Computed values

Crystal; Functional; Remark; Smallest O-O interatomic spacing [Å]; Minimum O–Ti interatomic distance [Å]; Smallest Ti-Ti interatomic spacing [Å]
the (112)[1-10] symmetric tilt grain boundary in rutile TiO2; r2SCAN; may depend on the cell's size; 2.29; 1.80; 2.81